Simulation summary

ordered Al0.5Ga0.5As in Cm by PBEsol+D3(BJ) (remark: doubtful: it includes the strain energy of another functional's geometry) -> energy relative to the Cm order with 44% unlike pairs 0.155 meV/atom
InGa2Sb3 in Cm, Cm-type order, 50% pairs of dissimilar atoms by DFT-PBEsol -> energy relative to the Cm order with 44% unlike pairs -5.022 meV/atom
GaAl2N3 in Cm, Cm-type order, 50% pairs of dissimilar atoms by PBEsol+D3 (remark: doubtful: it includes the strain energy of another functional's geometry) -> energy relative to the Cm order with 44% unlike pairs -2.063 meV/atom
MgZn2O3 in Cm, Cm-type order, 50% pairs of dissimilar atoms by rigid-ion Morse (force field) -> energy relative to the Cm order with 44% unlike pairs -0.200 meV/atom
Ga3PAs2 in Cm, Cm-type order, 50% pairs of dissimilar atoms by SCAN (remark: doubtful: it includes the strain energy of another functional's geometry) -> energy relative to the Cm order with 44% unlike pairs -1.346 meV/atom
In3As2Sb in Cm, Cm-type order, 50% pairs of dissimilar atoms by PBE0 (remark: doubtful: it includes the strain energy of another functional's geometry) -> energy relative to the Cm order with 44% unlike pairs -5.764 meV/atom
ordered CdS0.5Se0.5 in Cm, Cm-type order, 50% pairs of dissimilar atoms by revPBE+D3(BJ) -> energy relative to the Cm order with 44% unlike pairs -1.062 meV/atom
GaAlP2 in Cm by GFN1-xTB (tight binding) -> energy relative to the Cm order with 44% unlike pairs -4.580 meV/atom
Al2AsSb in Cm, Cm order with 61% unlike pairs by DFT-PBEsol -> energy relative to the Cm order with 44% unlike pairs -9.586 meV/atom
In2AlSb3 in Cm, Cm order with 39% unlike pairs by rev-vdW-DF2 -> energy relative to the Cm order with 44% unlike pairs -3.003 meV/atom